Calculated properties

When trigonal sodium neptunium fluoride (Na2NpF6) (space group P321, No. 150) is calculated with r2SCAN meta-GGA, the theoretical density is 5.87 g/cm^3, the energy relative to competing phases is -36 meV per atom and the cohesive energy E_c is 4.91 eV atom⁻¹.